[r2SCAN, with a core hole] Ca2Ge4O9 (P-1), element: Ge: mean Ge 3d5/2 BE (with core hole) = 29.52 eV, ΔEB of Ge 3d5/2 (max − min over sites) = 0.28 eV